DFT results

According to r2SCAN meta-GGA, monoclinic K3S6ScZr2 in C2/m has an imaginary part of the dielectric constant due to interband transitions at 3 eV of 6.3 and an imaginary part of the dielectric constant due to interband transitions at 5 eV of 3.0.
At the r2SCAN meta-GGA level, Mg2Hf3Pt3 in P63/mcm shows an imaginary part of the dielectric constant due to interband transitions at 3 eV of 9.1 and an imaginary part of the dielectric constant due to interband transitions at 5 eV of 10.
According to r2SCAN meta-GGA, TiV2Al in F-43m has an imaginary part of the dielectric constant due to interband transitions at 0.5 eV of 17, an imaginary part of the dielectric constant due to interband transitions at 0.75 eV of 16, an imaginary part of the dielectric constant due to interband transitions at 1 eV of 24, an imaginary part of the dielectric constant due to interband transitions at 1.25 eV of 41, an imaginary part of the dielectric constant due to interband transitions at 1.5 eV of 32 and an imaginary part of the dielectric constant due to interband transitions at 2 eV of 20.
According to r2SCAN meta-GGA, orthorhombic Ga2NiPr in Cmmm has an imaginary part of the dielectric constant due to interband transitions at 3 eV of 9.4 and an imaginary part of the dielectric constant due to interband transitions at 5 eV of 9.9.
At the r2SCAN+rVV10 level, Yb2CdSb2 in Cmc21 shows an imaginary part of the dielectric constant due to interband transitions at 3 eV of 20 and an imaginary part of the dielectric constant due to interband transitions at 5 eV of 7.4.
According to r2SCAN meta-GGA, tetragonal CaCoLa2Sr in P4/mmm has an imaginary part of the dielectric constant due to interband transitions at 3 eV of 8.4 and an imaginary part of the dielectric constant due to interband transitions at 5 eV of 1.9.
According to r2SCAN meta-GGA, TaNi2P in Pnma has an imaginary part of the dielectric constant due to interband transitions at 0.5 eV of 48, an imaginary part of the dielectric constant due to interband transitions at 0.75 eV of 50, an imaginary part of the dielectric constant due to interband transitions at 1 eV of 47, an imaginary part of the dielectric constant due to interband transitions at 1.25 eV of 33, an imaginary part of the dielectric constant due to interband transitions at 1.5 eV of 26 and an imaginary part of the dielectric constant due to interband transitions at 2 eV of 25.
According to r2SCAN meta-GGA, monoclinic TaZr5 in Cm has an imaginary part of the dielectric constant due to interband transitions at 3 eV of 17 and an imaginary part of the dielectric constant due to interband transitions at 5 eV of 11.
At the r2SCAN+rVV10 level, tetragonal BaNiSr3 in I4mm shows an imaginary part of the dielectric constant due to interband transitions at 3 eV of 4.6 and an imaginary part of the dielectric constant due to interband transitions at 5 eV of 1.2.
According to r2SCAN+rVV10, cubic BiS8Sb4 in F-43m has an imaginary part of the dielectric constant due to interband transitions at 3 eV of 6.9 and an imaginary part of the dielectric constant due to interband transitions at 5 eV of 13.
According to r2SCAN meta-GGA, hexagonal Ga5IrZr3 in P-62m has an imaginary part of the dielectric constant due to interband transitions at 3 eV of 19 and an imaginary part of the dielectric constant due to interband transitions at 5 eV of 12.
At the r2SCAN meta-GGA level, orthorhombic H4LuNi in Cmcm shows an imaginary part of the dielectric constant due to interband transitions at 0.5 eV of 8.3, an imaginary part of the dielectric constant due to interband transitions at 0.75 eV of 13, an imaginary part of the dielectric constant due to interband transitions at 1 eV of 12, an imaginary part of the dielectric constant due to interband transitions at 1.25 eV of 10, an imaginary part of the dielectric constant due to interband transitions at 1.5 eV of 9.6 and an imaginary part of the dielectric constant due to interband transitions at 2 eV of 5.2.
At the r2SCAN+rVV10 level, monoclinic BiSe3Sn2Y6 in C2/m shows an imaginary part of the dielectric constant due to interband transitions at 0.5 eV of 3.4, an imaginary part of the dielectric constant due to interband transitions at 0.75 eV of 8.6, an imaginary part of the dielectric constant due to interband transitions at 1 eV of 11, an imaginary part of the dielectric constant due to interband transitions at 1.25 eV of 10, an imaginary part of the dielectric constant due to interband transitions at 1.5 eV of 10 and an imaginary part of the dielectric constant due to interband transitions at 2 eV of 11.
At the r2SCAN meta-GGA level, trigonal CNb2 in P-3m1 shows an imaginary part of the dielectric constant due to interband transitions at 3 eV of 17 and an imaginary part of the dielectric constant due to interband transitions at 5 eV of 12.
According to r2SCAN meta-GGA, tetragonal Au2Mg9Sr in I41/amd has an imaginary part of the dielectric constant due to interband transitions at 3 eV of 6.6 and an imaginary part of the dielectric constant due to interband transitions at 5 eV of 2.1.
According to r2SCAN meta-GGA, hexagonal B2Pt6Sr in P6/mmm has an imaginary part of the dielectric constant due to interband transitions at 3 eV of 12 and an imaginary part of the dielectric constant due to interband transitions at 5 eV of 5.4.
At the r2SCAN meta-GGA level, hexagonal CuSnZr in P63/mmc shows an imaginary part of the dielectric constant due to interband transitions at 0.5 eV of 21, an imaginary part of the dielectric constant due to interband transitions at 0.75 eV of 29, an imaginary part of the dielectric constant due to interband transitions at 1 eV of 31, an imaginary part of the dielectric constant due to interband transitions at 1.25 eV of 27, an imaginary part of the dielectric constant due to interband transitions at 1.5 eV of 23 and an imaginary part of the dielectric constant due to interband transitions at 2 eV of 17.
At the r2SCAN meta-GGA level, B1 ScSe shows an imaginary part of the dielectric constant due to interband transitions at 3 eV of 1.0 and an imaginary part of the dielectric constant due to interband transitions at 5 eV of 8.1.
At the r2SCAN meta-GGA level, tetragonal AuGaMg2Sr in I4mm shows an imaginary part of the dielectric constant due to interband transitions at 3 eV of 5.9 and an imaginary part of the dielectric constant due to interband transitions at 5 eV of 4.5.
At the r2SCAN+rVV10 level, trigonal Bi3SeTe2 in P-3m1 shows an imaginary part of the dielectric constant due to interband transitions at 3 eV of 20 and an imaginary part of the dielectric constant due to interband transitions at 5 eV of 2.8.
According to r2SCAN meta-GGA, tetragonal Sr4YZn5 in P4/mmm has an imaginary part of the dielectric constant due to interband transitions at 0.5 eV of 73, an imaginary part of the dielectric constant due to interband transitions at 0.75 eV of 46, an imaginary part of the dielectric constant due to interband transitions at 1 eV of 21, an imaginary part of the dielectric constant due to interband transitions at 1.25 eV of 14, an imaginary part of the dielectric constant due to interband transitions at 1.5 eV of 12 and an imaginary part of the dielectric constant due to interband transitions at 2 eV of 11.
At the r2SCAN meta-GGA level, BaCa2MgPt in P4/mmm shows an imaginary part of the dielectric constant due to interband transitions at 0.5 eV of 23, an imaginary part of the dielectric constant due to interband transitions at 0.75 eV of 22, an imaginary part of the dielectric constant due to interband transitions at 1 eV of 23, an imaginary part of the dielectric constant due to interband transitions at 1.25 eV of 20, an imaginary part of the dielectric constant due to interband transitions at 1.5 eV of 17 and an imaginary part of the dielectric constant due to interband transitions at 2 eV of 10.
At the r2SCAN meta-GGA level, tetragonal Rh2SnY3 in P4/mmm shows an imaginary part of the dielectric constant due to interband transitions at 0.5 eV of 35, an imaginary part of the dielectric constant due to interband transitions at 0.75 eV of 35, an imaginary part of the dielectric constant due to interband transitions at 1 eV of 33, an imaginary part of the dielectric constant due to interband transitions at 1.25 eV of 30, an imaginary part of the dielectric constant due to interband transitions at 1.5 eV of 20 and an imaginary part of the dielectric constant due to interband transitions at 2 eV of 15.
According to r2SCAN+rVV10, cubic SnTe in Pm-3m has an imaginary part of the dielectric constant due to interband transitions at 0.5 eV of 16, an imaginary part of the dielectric constant due to interband transitions at 0.75 eV of 16, an imaginary part of the dielectric constant due to interband transitions at 1 eV of 14, an imaginary part of the dielectric constant due to interband transitions at 1.25 eV of 16, an imaginary part of the dielectric constant due to interband transitions at 1.5 eV of 20 and an imaginary part of the dielectric constant due to interband transitions at 2 eV of 17.
At the r2SCAN meta-GGA level, orthorhombic ordered W0.0625Mo0.9375 in Cmmm shows an imaginary part of the dielectric constant due to interband transitions at 3 eV of 25 and an imaginary part of the dielectric constant due to interband transitions at 5 eV of 21.
According to r2SCAN meta-GGA, YIr3B4 in P63/m has an imaginary part of the dielectric constant due to interband transitions at 3 eV of 17 and an imaginary part of the dielectric constant due to interband transitions at 5 eV of 13.
According to r2SCAN meta-GGA, monoclinic Cu2Pd4Pt5 in C2/m has an imaginary part of the dielectric constant due to interband transitions at 0.5 eV of 205, an imaginary part of the dielectric constant due to interband transitions at 0.75 eV of 124, an imaginary part of the dielectric constant due to interband transitions at 1 eV of 71, an imaginary part of the dielectric constant due to interband transitions at 1.25 eV of 46, an imaginary part of the dielectric constant due to interband transitions at 1.5 eV of 33 and an imaginary part of the dielectric constant due to interband transitions at 2 eV of 20.
According to r2SCAN meta-GGA, Zn4Ga in R-3m has an imaginary part of the dielectric constant due to interband transitions at 0.5 eV of 115, an imaginary part of the dielectric constant due to interband transitions at 0.75 eV of 53, an imaginary part of the dielectric constant due to interband transitions at 1 eV of 19, an imaginary part of the dielectric constant due to interband transitions at 1.25 eV of 15, an imaginary part of the dielectric constant due to interband transitions at 1.5 eV of 22 and an imaginary part of the dielectric constant due to interband transitions at 2 eV of 14.
At the r2SCAN meta-GGA level, hexagonal Au2Ga2In in P63/mmc shows an imaginary part of the dielectric constant due to interband transitions at 0.5 eV of 78, an imaginary part of the dielectric constant due to interband transitions at 0.75 eV of 45, an imaginary part of the dielectric constant due to interband transitions at 1 eV of 29, an imaginary part of the dielectric constant due to interband transitions at 1.25 eV of 28, an imaginary part of the dielectric constant due to interband transitions at 1.5 eV of 24 and an imaginary part of the dielectric constant due to interband transitions at 2 eV of 34.
According to r2SCAN meta-GGA, cubic InLi2Pt in F-43m has an imaginary part of the dielectric constant due to interband transitions at 0.5 eV of 13, an imaginary part of the dielectric constant due to interband transitions at 0.75 eV of 24, an imaginary part of the dielectric constant due to interband transitions at 1 eV of 44, an imaginary part of the dielectric constant due to interband transitions at 1.25 eV of 23, an imaginary part of the dielectric constant due to interband transitions at 1.5 eV of 9.4 and an imaginary part of the dielectric constant due to interband transitions at 2 eV of 5.1.
At the r2SCAN meta-GGA level, CsCl-type YbZn shows an imaginary part of the dielectric constant due to interband transitions at 0.5 eV of 76, an imaginary part of the dielectric constant due to interband transitions at 0.75 eV of 74, an imaginary part of the dielectric constant due to interband transitions at 1 eV of 31, an imaginary part of the dielectric constant due to interband transitions at 1.25 eV of 30, an imaginary part of the dielectric constant due to interband transitions at 1.5 eV of 15 and an imaginary part of the dielectric constant due to interband transitions at 2 eV of 8.5.
According to r2SCAN meta-GGA, HfIn2 in Cmmm has an imaginary part of the dielectric constant due to interband transitions at 0.5 eV of 53, an imaginary part of the dielectric constant due to interband transitions at 0.75 eV of 40, an imaginary part of the dielectric constant due to interband transitions at 1 eV of 33, an imaginary part of the dielectric constant due to interband transitions at 1.25 eV of 30, an imaginary part of the dielectric constant due to interband transitions at 1.5 eV of 28 and an imaginary part of the dielectric constant due to interband transitions at 2 eV of 29.